Computed values

Calculations on NiPt (R-3m) with DFT-PBEsol yield a volume per atom of 13.0 Å3/atom.
Calculations on CdMnTi2O6 (R3) with SevenNet-l3i5 (machine-learned potential) yield a volume per atom of 11.7 Å3/atom.